Calculated properties

Hf2ZrS4Se2 (C2/m), sheet, 1 layer by PBE+D3(BJ) => EA 5.12 eV
Cs2O6BrCl (010) (Cm), t_film = 9.6 Å by PBEsol => EA 2.25 eV
ordered Si0.25Ge0.75 (010) (Imm2), 19.6 Å thick hydrogen-passivated film by PBEsol => EA 4.03 eV
ordered W0.5Mo0.5O2 (Cm), atomically thin sheet, 1 ML by PBE+D3(BJ) => EA 5.34 eV
cubic AlN (110) (F-43m), t_film = 4.7 Å by PBEsol => EA 3.54 eV [measured: AlN (P63mc): electron affinity 1.9 eV]
matlockite-type BaFI (100) (P4/nmm), t_film = 4.6 Å by PBEsol => EA 2.27 eV
rutile TiO2 (100) (P42/mnm), t_film = 11.5 Å by HSEsol => EA 5.20 eV [measured: TiO2 (rutile, P42/mnm): electron affinity 4 eV (single crystal, vacuum-reduced n-type, derived using Au work function 4.9 eV, Au Schottky barrier height)]
ordered MoS1.5Te0.5 (P21/m), atomically thin sheet, 2L by LDA => EA 4.92 eV
Hf2TiS6 (C2/m), sheet, 2 layers by rev-vdW-DF2 => EA 5.79 eV
Ca2NH (10-10) (P-3m1), t_film = 9.0 Å by HSE06@PBE => EA 1.07 eV
alpha-SnO, atomically thin sheet, 4L by PBE+D3 => EA 3.95 eV [measured: SnO (P4/nmm): electron affinity 3.8 eV (printed film about 4 nm thick, UPS)]
hexagonal ZnSe (10-10), t_film = 6.9 Å by PBEsol => EA 3.83 eV [measured: ZnSe (cubic, F-43m): electron affinity 4.09 eV]